Calculated properties

Crystal, System, Functional, Remark, Result
Ir(MeCp)(chd) adsorbed on Ir(211) precovered with 1.6 (MeCp) per nm², "1.82 nm² cell, chd: 1,3-cyclohexadiene", RPBE//rev-vdW-DF2, "the same calculation in rev-vdW-DF2 missed its lab check on clean surfaces; an adsorbate's ring lies on the surface, and has nearly left its metal", adsorption energy (negative if bound) 1.12 eV
"acetylacetone (enol) adsorbed on GaN(0001), with H on three in four of the top Ga atoms", "coverage 0.95 per nm², intact", ωB97M-V//r²SCAN+rVV10, "not checked against measurements; the slab has an unscreened polarization field; at best metastable, as a reacted form is lower in r2SCAN+rVV10; a bond of the surface opens", adsorption energy (negative if bound) -1.92 eV
Zn(C2H5)F adsorbed on Pt(111), -, optB88-vdW//rev-vdW-DF2, the same calculation in rev-vdW-DF2 missed its lab check, "adsorption energy (negative if bound) -1.23 eV; formation energy (against Zn(s), CH4(g), HF(g) and H2(g)) 0.46 eV"
RuH2(PF3)4 adsorbed on Ru(0001) precovered with 5.7 NH per nm², 1.59 nm² cell, RPBE//rev-vdW-DF2, "the same calculation in rev-vdW-DF2 missed its lab check on clean surfaces; an adsorbed state may be short-lived; only a state on top of the layer, and a chemisorbed one may have been missed; it may split as it lands", adsorption energy (negative if bound) 0.33 eV
SiHCl3 adsorbed on Si-terminated PtSi(011) (axes b < a < c) precovered with 3.8 PF3 per nm², 1.58 nm² cell, RPBE//rev-vdW-DF2, the same calculation in rev-vdW-DF2 missed its lab check on clean surfaces; the layer has a lower arrangement that the search missed, adsorption energy (negative if bound) 0.69 eV; change in adsorption energy from the clean surface (positive if weaker) 0.46 eV
CH3F adsorbed on Al-terminated NiAl(100), -, rev-vdW-DF2, this method missed its lab check, "adsorption energy (negative if bound) -0.40 eV; formation energy (against CH4(g), HF(g) and H2(g)) 0.71 eV"
"MgCp2 adsorbed on Si(111), with one Cl on each top Si atom", "coverage 0.87 per nm², intact", HSE06-D3//r²SCAN+rVV10, not checked against measurements, adsorption energy (negative if bound) -0.46 eV
CH₃ on CO-precovered Mo(110) (12.5 CO/nm²), 1.12 nm² cell, rev-vdW-DF2, this method missed its lab check on clean surfaces, adsorption energy (negative if bound) -1.51 eV; change in adsorption energy from the clean surface (positive if weaker) 1.17 eV
AlCl3 adsorbed on Al-terminated RuAl(100) precovered with 2.5 Me-amd per nm², "1.61 nm² cell, Me-amd: N,N'-dimethylacetamidinate", r²SCAN+rVV10//rev-vdW-DF2, "the same calculation in rev-vdW-DF2 missed its lab check on clean surfaces; the layer rearranges into a higher form than its reference, and a lower one may exist", adsorption energy (negative if bound) -2.59 eV